Computed values

At the LAK on r2SCAN geometries level, an O atom (bonded to 1 In, 1 Ga and 1 Zn; 3.45 Å from the defect) at interstitial H (charge -1; as a hydroxyl; nearest metals Ga at 2.4 Å, Ga at 2.5 Å, Zn at 2.5 Å, Zn at 3.2 Å and In at 3.4 Å) in low-density a-InGaZnO$_4$ model with ρ = 4.75 g·cm⁻³ (remark: such values missed their lab check; a learned potential made the glass; metals trap two of the electrons, and in HSE06 such forms are almost never as stable as charge +1; includes a lasting rearrangement of the glass) shows a ¹⁷O NMR quadrupolar coupling parameter C_Q of 4.04 MHz.